| Compound | Symmetry | System | Functional | Remark | Result | measured |
|---|---|---|---|---|---|---|
| Al15Sn8WO32 | P1 | - | DFT-r2SCAN | - | density 4.23 g/cm³; energy above competing phases 148 meV/atom; cohesive energy 5.75 eV/atom | - |
| TiGeSi | Cmcm | (131) surface plane, slab: large | RPBE | - | adsorption energy of H by RPBE -0.13 eV; adsorption energy of OH by RPBE -0.764 eV; adsorption energy of H less that of OH by RPBE 0.64 eV | - |
| Ca2ZrTiO6 | P21/m | - | DFT-r2SCAN | - | shear modulus 100 GPa; Young's modulus 251 GPa | - |
| Ta5GaB2 | I4/mcm | - | DFT-r2SCAN | - | net moment 0.00 μB per atom | - |
| V3GaC2 | P63/mmc | interstitial carbon (C_i) | DFT-r2SCAN | - | binding energy of one added C atom -2.28 eV; volume that one added C atom takes up 7.0 Å³; change of the cell's net moment with one C atom added 0.00 μB | - |
| Cd4BeTe5 | P3m1 | - | r2SCAN+rVV10 | - | energy of formation -0.44 eV per atom | - |
| Sr2AlNbO6 | Fm-3m | (100) surface | band alignment in G0W0 (on r2SCAN's bands) | from the mean of two faces 2.1 eV apart; about 1.6 eV more on a face of like energy | electron affinity by G0W0 at the most stable face 1.25 eV | - |
| Sm2Co5Ga2 | R-3m | (0001) surface plane, non-spin-polarized | DFT-r2SCAN | - | surface energy 1.86 J/m² | - |
| Bi12Sc11InO48 | C2 | - | r2SCANh | - | calculated band gap with spin-orbit coupling 2.46 eV; density 7.16 g/cm³; energy above competing phases 29 meV/atom | - |
| Ti4AlBi2 | I4/mcm | - | DFT-r2SCAN | - | largest atomic moment 0.73 μB; magnetisation 0.31 T; size of the spin polarisation at Fermi level 18 %; lead of parallel spins over the best other order 8 meV per magnetic atom | - |
| Hf3C2N | P-3m1 | - | DFT-PBEsol | - | volume 12.0 Å³ per atom | - |
| MgAlON | Pca21 | - | DFT-HSE06 | - | calculated band gap 4.34 eV | - |
| YRe2 | P63/mmc | (10-11) surface | DFT-r2SCAN | - | work function 3.04 eV | - |
| FeIn(BO3)2 | R-3 | - | DFT-r2SCAN | - | largest atomic moment 4.00 μB; magnetisation 0.00 T; lead of parallel spins over the best other order -13 meV per magnetic atom | - |
| Ta2Te | P4/nmm | - | r2SCAN+D4 | - | volume 21.8 Å³ per atom | - |
| ZrTiMo | P4/nmm | face: (1 1 0) | DFT-r2SCAN | - | surface energy of the lowest termination of (110) 1.69 J/m² | - |
| BaCaBi3 | Pnna | - | r2SCAN+rVV10 | - | net moment 0.00 μB per atom | - |
| Ca2SeI2 | R-3m | - | rev-vdW-DF2 | - | energy of formation -1.83 eV per atom | - |
| bilayer calcium ruthenate (Ca3Ru2O7) | Cmc21 | neutral vacant oxygen site (VO) | r2SCAN+U | - | change of the net moment by a vacancy 0.00 μB | - |
| indium(II) sulfide (InS) | R-3m | - | r2SCAN+rVV10 | - | energy of formation -0.69 eV per atom | InS (Pnnm): formation enthalpy = -138.1 kJ/mol, or -0.7157 eV/atom (298.15 K) |
| CaCu3Al2 | P6/mmm | - | DFT-r2SCAN | - | shear modulus 53 GPa; Young's modulus 133 GPa | - |
| Gd3AlO6 | Cmc21 | - | DFT-r2SCAN | - | volume 13.6 Å³ per atom | - |
| ThB2C | R-3m | - | DFT-PBEsol | - | net moment 0.00 μB per atom | - |
| GaAl3As4 | I-42m | (102) surface plane | DFT-r2SCAN | - | adsorption energy of whole H2 in r2SCAN -0.06 eV | - |